Simulation summary

| formula | case | functional | d_min(O_ads···Co_surf), nonbonded [angstrom] | largest-magnitude change in C-O bond length on adsorption (signed) [angstrom] |
|---|---|---|---|---|
| CO₂ on clean Co(0001) | molecular adsorption, coverage 1.19 nm⁻² | r2SCAN+rVV10 | 3.14 | 0.002 |